1. CsPbBr3 (Pm-3m, no. 221), lattice fixed to that of CsPbI3: PBE theoretical E_gap 2.15 eV